Within r2SCAN, rhombohedral Ba<sub>4</sub>Pd<sub>11</sub>Cd<sub>2</sub>H<sub>2</sub> (space group R-3m) is found to have a ρ of 8.53 g/cm^3, a ΔE vs. competing phases of 43 meV/atom, an atomization energy per atom of 3.67 eV per atom and a N(E<sub>F</sub>) of 0.29 per eV per atom.

Within r2SCAN, trigonal EuMg<sub>2</sub>N<sub>2</sub> (space group P-3m1) is found to have a ρ of 5.47 g/cm^3, a ΔE vs. competing phases of 53 meV/atom, an atomization energy per atom of 3.95 eV per atom and a N(E<sub>F</sub>) of 0.29 per eV per atom.

trigonal Al<sub>3</sub>SiCN<sub>3</sub> (space group P3m1) was studied in r2SCAN, where its ρ equals 3.26 g/cm^3, its ΔE vs. competing phases equals 25 meV/atom and its atomization energy per atom equals 5.96 eV per atom.

Within r2SCAN, triclinic K<sub>4</sub>GeO<sub>4</sub> (space group P-1) is found to have a ρ of 2.95 g/cm^3, a ΔE vs. competing phases of -61 meV/atom and an atomization energy per atom of 3.89 eV per atom.

tetragonal ThIrSi (space group P4/nmm) was studied in PBE, where its ρ equals 12.39 g/cm^3, its atomization energy per atom equals 6.94 eV per atom and its N(E<sub>F</sub>) equals 0.79 per eV per atom.

Within r2SCAN+rVV10, trigonal Na<sub>3</sub>InCl<sub>6</sub> (space group P-31c) is found to have a ρ of 2.65 g/cm^3, a ΔE vs. competing phases of -5 meV/atom and an atomization energy per atom of 3.27 eV per atom.

tetragonal Ca<sub>2</sub>ZnO<sub>2</sub>Br<sub>2</sub> (space group I4/mmm) was studied in r2SCAN+rVV10, where its ρ equals 4.35 g/cm^3, its ΔE vs. competing phases equals 40 meV/atom and its atomization energy per atom equals 4.48 eV per atom.

Within r2SCAN, tetragonal BaIr<sub>2</sub>Ga<sub>2</sub> (space group I4/mmm) is found to have a ρ of 10.68 g/cm^3, an atomization energy per atom of 4.97 eV per atom and a N(E<sub>F</sub>) of 0.23 per eV per atom.

triclinic CaMgSi<sub>2</sub>O<sub>6</sub> (space group P1) was studied in r2SCAN, where its ρ equals 3.01 g/cm^3, its ΔE vs. competing phases equals 32 meV/atom and its atomization energy per atom equals 6.18 eV per atom. When CaMgSi2O6 (diopside, C2/c) is measured, the density is 3.277 g/cm³ (298 K, X-ray diffraction).

orthorhombic Nd<sub>2</sub>NiRhC<sub>4</sub> (space group Pmm2) was studied in r2SCAN, where its ρ equals 7.49 g/cm^3, its ΔE vs. competing phases equals -10 meV/atom and its N(E<sub>F</sub>) equals 0.25 per eV per atom.

Within r2SCAN+U, Sr8Mn8O21 (space group P2/m) is found to have a ρ of 5.40 g/cm^3 and a ΔE vs. competing phases of 15 meV/atom.

KMgVO4 (space group Pnma) was studied in r2SCAN, where its ρ equals 3.20 g/cm^3 and its atomization energy per atom equals 5.28 eV per atom.

Mo9Ge (space group R-3m) was studied in r2SCAN, where its ρ equals 10.05 g/cm^3, its atomization energy per atom equals 5.45 eV per atom and its N(E<sub>F</sub>) equals 0.529 per eV per atom.

Within r2SCAN, rhombohedral Mg<sub>2</sub>Zr<sub>2</sub>Nb<sub>3</sub>B<sub>12</sub> (space group R-3m) is found to have a ρ of 5.44 g/cm^3, a ΔE vs. competing phases of 31 meV/atom, an atomization energy per atom of 6.43 eV per atom and a N(E<sub>F</sub>) of 0.26 per eV per atom.

Within r2SCAN+rVV10, rock salt CaTe (space group Fm-3m) is found to have a ρ of 4.35 g/cm^3, a ΔE vs. competing phases of -998 meV/atom and an atomization energy per atom of 4.29 eV per atom. Experimentally, CaTe (Fm-3m) has a density of 4.33 g/cm³ (B1) and a cohesive energy of 662 kJ/mol, or 3.43 eV per atom (heats of formation).

Within r2SCAN, hexagonal ThRhP (space group P6<sub>3</sub>/mmc) is found to have a ρ of 10.29 g/cm^3 and a N(E<sub>F</sub>) of 0.33 per eV per atom.

Within r2SCAN+rVV10, monoclinic Be<sub>3</sub>ZnPo<sub>2</sub>Te<sub>2</sub> (space group Pm) is found to have a ρ of 6.35 g/cm^3, a ΔE vs. competing phases of 26 meV/atom and an atomization energy per atom of 3.21 eV per atom.

Within r2SCAN+rVV10, monoclinic Pb<sub>2</sub>Bi<sub>2</sub>O<sub>2</sub>S<sub>3</sub> (space group C2/m) is found to have a ρ of 7.92 g/cm^3, a ΔE vs. competing phases of 29 meV/atom and an atomization energy per atom of 3.80 eV per atom.

RbY2F7 (space group Cmmm) was studied in r2SCAN, where its ρ equals 3.82 g/cm^3, its ΔE vs. competing phases equals 29 meV/atom and its atomization energy per atom equals 5.70 eV per atom.

Within r2SCAN, rhombohedral Tb<sub>2</sub>HfN<sub>2</sub>S<sub>2</sub> (space group R3m) is found to have a ρ of 7.62 g/cm^3 and a ΔE vs. competing phases of 65 meV/atom.

Within BEEF-vdW, tetragonal Sc<sub>2</sub>MgZrAs<sub>4</sub> (space group I4/mmm) is found to have a ρ of 4.99 g/cm^3 and a N(E<sub>F</sub>) of 0.14 per eV per atom.

Within r2SCAN, monoclinic HfO(SO<sub>4</sub>) (space group C2/c) is found to have a ρ of 5.10 g/cm^3, a ΔE vs. competing phases of 49 meV/atom and an atomization energy per atom of 5.74 eV per atom.

Within r2SCAN, NaCl-type NaH is found to have a ρ of 1.45 g/cm^3, a ΔE vs. competing phases of -288 meV/atom and an atomization energy per atom of 1.99 eV per atom. In the lab, NaH (Fm-3m) shows a density of 1.4 g/cm³ (rock-salt) and a cohesive energy of 91.8 kcal/mol (298 K).

Hf2Cu2In (space group P4/mbm) was studied in r2SCAN, where its ρ equals 11.39 g/cm^3, its ΔE vs. competing phases equals 12 meV/atom, its atomization energy per atom equals 4.85 eV per atom and its N(E<sub>F</sub>) equals 0.52 per eV per atom.

Within r2SCAN+rVV10, Sn17GeSe36 (space group P-3m1) is found to have a ρ of 5.80 g/cm^3, a ΔE vs. competing phases of 10 meV/atom and an atomization energy per atom of 3.39 eV per atom.

Within PBE, SrPd3 (space group Pm-3m) is found to have a ρ of 8.82 g/cm^3, a ΔE vs. competing phases of 155 meV/atom, an atomization energy per atom of 3.54 eV per atom and a N(E<sub>F</sub>) of 0.81 per eV per atom.

Within rev-vdW-DF2, triclinic Pb7PdI16 (space group P-1) (nonmagnetic calculation) is found to have a ρ of 5.98 g/cm^3.

Within PBEsol, tetragonal Mg<sub>2</sub>TiNi<sub>2</sub> (space group I4mm) is found to have a ρ of 4.64 g/cm^3 and a N(E<sub>F</sub>) of 0.71 per eV per atom.

orthorhombic La<sub>2</sub>PdO<sub>2</sub>Se<sub>2</sub> (space group Immm) was studied in optB86b-vdW, where its ρ equals 6.66 g/cm^3.

cubic Li<sub>2</sub>PdBi (space group F-43m) was studied in r2SCAN+rVV10, where its ρ equals 8.01 g/cm^3, its ΔE vs. competing phases equals -14 meV/atom, its atomization energy per atom equals 3.09 eV per atom and its N(E<sub>F</sub>) equals 0.31 per eV per atom.

Within r2SCAN, hexagonal ScTaN<sub>2</sub> (space group P6<sub>3</sub>/mmc) is found to have a ρ of 9.83 g/cm^3, a ΔE vs. competing phases of -77 meV/atom, an atomization energy per atom of 7.26 eV per atom and a N(E<sub>F</sub>) of 0.01 per eV per atom.

B-type Dy<sub>2</sub>O<sub>3</sub> was studied in r2SCAN, where its ρ equals 9.06 g/cm^3 and its ΔE vs. competing phases equals 26 meV/atom. As measured, Dy2O3 (Ia-3) has a density of 8300 kg/m³, or 8.3 g/cm³.